According to DFT-r2SCAN, Hf1 Ta3 V8 (space group P3m1, no. 156) has a λ at the reflectance dip of 700 nm and a reflectance R(λ_dip) of 61 %.
At the r2SCAN+U level, Ce1 Co2 Cs2 O6 (space group R-3m, no. 166) shows a separation of the two highest valence bands in the VBM spin channel of 0.02 eV.